## Sr4Se3S (R-3m)
Boltzmann equation in r2SCAN+rVV10 results
share of the lattice thermal conductivity that is tunnelling between modes at 300 K by the Boltzmann equation in r2SCAN: 2.00 %
ratio of the best direction's lattice thermal conductivity to the worst's at 300 K by the Boltzmann equation in r2SCAN: 1.09
lattice thermal conductivity in its worst direction at 300 K by the Boltzmann equation in r2SCAN: 8.32 W/(m K)
mean width of the phonons, as a share of their frequency, at 300 K by the Boltzmann equation in r2SCAN: 0.80 %
mean lattice thermal conductivity at 300 K by the Boltzmann equation in r2SCAN: 8.83 W/(m K)
mean lattice thermal conductivity in r2SCAN with dispersion forces at 300 K in grains of 20 nm: 3.35 W/(m K)

## In2GeTe (I-42d)
Boltzmann equation in r2SCAN results
share of the lattice thermal conductivity that is tunnelling between modes at 300 K by the Boltzmann equation in r2SCAN: 1.78 %
ratio of the best direction's lattice thermal conductivity to the worst's at 300 K by the Boltzmann equation in r2SCAN: 1.11
lattice thermal conductivity in r2SCAN at 300 K in the worst direction: 5.15 W/(m K)
mean width of the phonons, as a share of their frequency, at 300 K by the Boltzmann equation in r2SCAN: 0.99 %
mean lattice thermal conductivity at 300 K by the Boltzmann equation in r2SCAN: 5.51 W/(m K)

## spinel MgRh2O4 (Fd-3m)
Boltzmann equation in r2SCAN results
share of the lattice thermal conductivity that is tunnelling between modes at 300 K by the Boltzmann equation in r2SCAN: 0.70 %
ratio of the best direction's lattice thermal conductivity to the worst's at 300 K by the Boltzmann equation in r2SCAN: 1.00
lattice thermal conductivity in its worst direction at 300 K by the Boltzmann equation in r2SCAN: 55.92 W/(m K)
mean width of the phonons, as a share of their frequency, at 300 K by the Boltzmann equation in r2SCAN: 0.46 %
mean lattice thermal conductivity in r2SCAN at 300 K: 55.9 W/(m K)

## mercury zinc selenide (HgZn2Se3) (Cc)
Boltzmann equation in r2SCAN+rVV10 results
share of the lattice thermal conductivity that is tunnelling between modes at 300 K by the Boltzmann equation in r2SCAN: 9.76 %
ratio of the best direction's lattice thermal conductivity to the worst's at 300 K by the Boltzmann equation in r2SCAN: 1.33
lattice thermal conductivity in its worst direction at 300 K by the Boltzmann equation in r2SCAN: 1.23 W/(m K)
mean width of the phonons, as a share of their frequency, at 300 K by the Boltzmann equation in r2SCAN: 3.33 %
mean lattice thermal conductivity at 300 K by the Boltzmann equation in r2SCAN: 1.45 W/(m K)

## lanthanum iridium oxide (LaIrO3) (Pnma)
Boltzmann equation in r2SCAN results
share of the lattice thermal conductivity that is tunnelling between modes at 300 K by the Boltzmann equation in r2SCAN: 4.99 %
ratio of the best direction's lattice thermal conductivity to the worst's at 300 K by the Boltzmann equation in r2SCAN: 1.25
lattice thermal conductivity in its worst direction at 300 K by the Boltzmann equation in r2SCAN: 6.00 W/(m K)
mean width of the phonons, as a share of their frequency, at 300 K by the Boltzmann equation in r2SCAN: 2.26 %
mean lattice thermal conductivity at 300 K by the Boltzmann equation in r2SCAN: 6.65 W/(m K)

## tetragonal silver gallium sulfide
Boltzmann equation in r2SCAN+rVV10 results
share of the lattice thermal conductivity that is tunnelling between modes at 300 K by the Boltzmann equation in r2SCAN: 13.45 %
ratio of the best direction's lattice thermal conductivity to the worst's at 300 K by the Boltzmann equation in r2SCAN: 1.17
lattice thermal conductivity in its worst direction at 300 K by the Boltzmann equation in r2SCAN: 0.85 W/(m K)
mean width of the phonons, as a share of their frequency, at 300 K by the Boltzmann equation in r2SCAN: 3.51 %
mean lattice thermal conductivity at 300 K by the Boltzmann equation in r2SCAN: 0.94 W/(m K)
lab value: thermal conductivity = 0.015 W/(cm K) (chalcopyrite)

## wurtzite-stannite Cu2ZnGeS4 (Pmn21)
Boltzmann equation in r2SCAN results
share of the lattice thermal conductivity that is tunnelling between modes at 300 K by the Boltzmann equation in r2SCAN: 2.03 %
ratio of the best direction's lattice thermal conductivity to the worst's at 300 K by the Boltzmann equation in r2SCAN: 1.22
lattice thermal conductivity in r2SCAN at 300 K in the worst direction: 7.57 W/(m K)
mean width of the phonons, as a share of their frequency, at 300 K by the Boltzmann equation in r2SCAN: 2.62 %
mean lattice thermal conductivity at 300 K by the Boltzmann equation in r2SCAN: 8.57 W/(m K)

## CuScS2 (P3m1)
Boltzmann equation in r2SCAN results
share of the lattice thermal conductivity that is tunnelling between modes at 300 K by the Boltzmann equation in r2SCAN: 3.57 %
ratio of the best direction's lattice thermal conductivity to the worst's at 300 K by the Boltzmann equation in r2SCAN: 1.34
lattice thermal conductivity in its worst direction at 300 K by the Boltzmann equation in r2SCAN: 3.60 W/(m K)
mean width of the phonons, as a share of their frequency, at 300 K by the Boltzmann equation in r2SCAN: 3.28 %
mean lattice thermal conductivity in r2SCAN at 300 K: 4.42 W/(m K)

## barium manganese telluride (Ba2MnTe3) (Pnma)
Boltzmann equation in r2SCAN results
share of the lattice thermal conductivity that is tunnelling between modes at 300 K by the Boltzmann equation in r2SCAN: 11.33 %
mean width of the phonons, as a share of their frequency, at 300 K by the Boltzmann equation in r2SCAN: 1.53 %

## lead tetragermanate (PbGe4O9) (C2)
Boltzmann equation in r2SCAN results
share of the lattice thermal conductivity that is tunnelling between modes at 300 K by the Boltzmann equation in r2SCAN: 10.96 %
ratio of the best direction's lattice thermal conductivity to the worst's at 300 K by the Boltzmann equation in r2SCAN: 2.00
lattice thermal conductivity in its worst direction at 300 K by the Boltzmann equation in r2SCAN: 2.44 W/(m K)
mean width of the phonons, as a share of their frequency, at 300 K by the Boltzmann equation in r2SCAN: 1.94 %
mean lattice thermal conductivity in r2SCAN at 300 K: 3.42 W/(m K)

## gold thorium fluoride (Au2ThF8) (P-1)
Boltzmann equation in r2SCAN+rVV10 results
share of the lattice thermal conductivity that is tunnelling between modes at 300 K by the Boltzmann equation in r2SCAN: 9.43 %
ratio of the best direction's lattice thermal conductivity to the worst's at 300 K by the Boltzmann equation in r2SCAN: 3.64
lattice thermal conductivity in its worst direction at 300 K by the Boltzmann equation in r2SCAN: 1.19 W/(m K)
mean width of the phonons, as a share of their frequency, at 300 K by the Boltzmann equation in r2SCAN: 3.48 %
mean lattice thermal conductivity in r2SCAN with dispersion forces at 300 K: 2.53 W/(m K)

## GeS2 (P42/nmc)
Boltzmann equation in r2SCAN+rVV10 results
share of the lattice thermal conductivity that is tunnelling between modes at 300 K by the Boltzmann equation in r2SCAN: 0.61 %
ratio of the best direction's lattice thermal conductivity to the worst's at 300 K by the Boltzmann equation in r2SCAN: 29.66
lattice thermal conductivity in r2SCAN with dispersion forces at 300 K in the worst direction: 1.28 W/(m K)
mean width of the phonons, as a share of their frequency, in r2SCAN with dispersion forces at 300 K: 0.8 %
mean lattice thermal conductivity at 300 K by the Boltzmann equation in r2SCAN: 25.66 W/(m K)

## orthorhombic samarium aluminate
Boltzmann equation in r2SCAN results
share of the lattice thermal conductivity that is tunnelling between modes at 300 K by the Boltzmann equation in r2SCAN: 7.86 %
ratio of the best direction's lattice thermal conductivity to the worst's at 300 K by the Boltzmann equation in r2SCAN: 1.30
lattice thermal conductivity in its worst direction at 300 K by the Boltzmann equation in r2SCAN: 7.62 W/(m K)
mean width of the phonons, as a share of their frequency, at 300 K by the Boltzmann equation in r2SCAN: 1.91 %
mean lattice thermal conductivity in r2SCAN at 300 K: 8.69 W/(m K)

## BiSbTeSe2 (R3m)
Boltzmann equation in r2SCAN+rVV10 results
share of the lattice thermal conductivity that is tunnelling between modes at 300 K by the Boltzmann equation in r2SCAN: 9.24 %
ratio of the best direction's lattice thermal conductivity to the worst's at 300 K by the Boltzmann equation in r2SCAN: 2.96
lattice thermal conductivity in its worst direction at 300 K by the Boltzmann equation in r2SCAN: 0.73 W/(m K)
mean width of the phonons, as a share of their frequency, at 300 K by the Boltzmann equation in r2SCAN: 3.59 %
mean lattice thermal conductivity at 300 K by the Boltzmann equation in r2SCAN: 1.68 W/(m K)

## stannite CuZn2InS4 (I-42m)
Boltzmann equation in r2SCAN results
share of the lattice thermal conductivity that is tunnelling between modes at 300 K by the Boltzmann equation in r2SCAN: 1.00 %
ratio of the best direction's lattice thermal conductivity to the worst's at 300 K by the Boltzmann equation in r2SCAN: 1.01
lattice thermal conductivity in its worst direction at 300 K by the Boltzmann equation in r2SCAN: 13.58 W/(m K)
mean width of the phonons, as a share of their frequency, at 300 K by the Boltzmann equation in r2SCAN: 1.50 %
mean lattice thermal conductivity at 300 K by the Boltzmann equation in r2SCAN: 13.66 W/(m K)

## monocalcium aluminate (CaAl2O4) (P2_1/m)
Boltzmann equation in r2SCAN results
share of the lattice thermal conductivity that is tunnelling between modes at 300 K by the Boltzmann equation in r2SCAN: 3.25 %
ratio of the best direction's lattice thermal conductivity to the worst's at 300 K by the Boltzmann equation in r2SCAN: 1.78
lattice thermal conductivity in its worst direction at 300 K by the Boltzmann equation in r2SCAN: 12.14 W/(m K)
mean width of the phonons, as a share of their frequency, at 300 K by the Boltzmann equation in r2SCAN: 1.06 %
mean lattice thermal conductivity in r2SCAN at 300 K: 16.67 W/(m K)

## Ge2Se3 (R-3m)
Boltzmann equation in r2SCAN+rVV10 results
share of the lattice thermal conductivity that is tunnelling between modes at 300 K by the Boltzmann equation in r2SCAN: 4.00 %
mean width of the phonons, as a share of their frequency, in r2SCAN with dispersion forces at 300 K: 2.5 %

## calcium gallium oxide (CaGa4O7) (C2/c)
Boltzmann equation in r2SCAN results
share of the lattice thermal conductivity that is tunnelling between modes at 300 K by the Boltzmann equation in r2SCAN: 6.76 %
ratio of the best direction's lattice thermal conductivity to the worst's at 300 K by the Boltzmann equation in r2SCAN: 1.59
lattice thermal conductivity in its worst direction at 300 K by the Boltzmann equation in r2SCAN: 6.01 W/(m K)
mean width of the phonons, as a share of their frequency, at 300 K by the Boltzmann equation in r2SCAN: 1.33 %
mean lattice thermal conductivity at 300 K by the Boltzmann equation in r2SCAN: 7.21 W/(m K)

## beryllium cadmium tin arsenide (BeCdSn2As4) (I-42m)
Boltzmann equation in r2SCAN+rVV10 results
share of the lattice thermal conductivity that is tunnelling between modes at 300 K by the Boltzmann equation in r2SCAN: 0.51 %
ratio of the best direction's lattice thermal conductivity to the worst's at 300 K by the Boltzmann equation in r2SCAN: 1.29
lattice thermal conductivity in its worst direction at 300 K by the Boltzmann equation in r2SCAN: 11.64 W/(m K)
mean width of the phonons, as a share of their frequency, at 300 K by the Boltzmann equation in r2SCAN: 0.55 %
mean lattice thermal conductivity in r2SCAN with dispersion forces at 300 K: 13.9 W/(m K)

## Be2Sn2AsP3 (C2)
Boltzmann equation in r2SCAN+rVV10 results
share of the lattice thermal conductivity that is tunnelling between modes at 300 K by the Boltzmann equation in r2SCAN: 0.16 %
ratio of the best direction's lattice thermal conductivity to the worst's at 300 K by the Boltzmann equation in r2SCAN: 1.12
lattice thermal conductivity in its worst direction at 300 K by the Boltzmann equation in r2SCAN: 27.15 W/(m K)
mean width of the phonons, as a share of their frequency, at 300 K by the Boltzmann equation in r2SCAN: 0.35 %
mean lattice thermal conductivity at 300 K by the Boltzmann equation in r2SCAN: 28.41 W/(m K)

## sodium yttrium oxide (Na5YO4) (Immm)
Boltzmann equation in r2SCAN results
share of the lattice thermal conductivity that is tunnelling between modes at 300 K by the Boltzmann equation in r2SCAN: 9.03 %
ratio of the best direction's lattice thermal conductivity to the worst's at 300 K by the Boltzmann equation in r2SCAN: 2.07
lattice thermal conductivity in its worst direction at 300 K by the Boltzmann equation in r2SCAN: 3.38 W/(m K)
mean width of the phonons, as a share of their frequency, in r2SCAN at 300 K: 3.4 %
mean lattice thermal conductivity at 300 K by the Boltzmann equation in r2SCAN: 4.63 W/(m K)

## yttrium beryllium oxide (Y2BeO4) (Pnma)
Boltzmann equation in r2SCAN results
share of the lattice thermal conductivity that is tunnelling between modes at 300 K by the Boltzmann equation in r2SCAN: 12.06 %
ratio of the best direction's lattice thermal conductivity to the worst's at 300 K by the Boltzmann equation in r2SCAN: 1.72
lattice thermal conductivity in its worst direction at 300 K by the Boltzmann equation in r2SCAN: 3.36 W/(m K)
mean width of the phonons, as a share of their frequency, at 300 K by the Boltzmann equation in r2SCAN: 4.04 %
mean lattice thermal conductivity at 300 K by the Boltzmann equation in r2SCAN: 4.33 W/(m K)

## cadmium beryllium selenide (Cd4BeSe5) (I-4)
Boltzmann equation in r2SCAN+rVV10 results
share of the lattice thermal conductivity that is tunnelling between modes at 300 K by the Boltzmann equation in r2SCAN: 2.60 %
ratio of the best direction's lattice thermal conductivity to the worst's at 300 K by the Boltzmann equation in r2SCAN: 1.24
lattice thermal conductivity in its worst direction at 300 K by the Boltzmann equation in r2SCAN: 3.33 W/(m K)
mean width of the phonons, as a share of their frequency, at 300 K by the Boltzmann equation in r2SCAN: 1.44 %
mean lattice thermal conductivity at 300 K by the Boltzmann equation in r2SCAN: 3.87 W/(m K)

## PbCu2CdTe3Se (Cm)
Boltzmann equation in r2SCAN+rVV10 results
share of the lattice thermal conductivity that is tunnelling between modes at 300 K by the Boltzmann equation in r2SCAN: 2.70 %
mean width of the phonons, as a share of their frequency, in r2SCAN with dispersion forces at 300 K: 2.6 %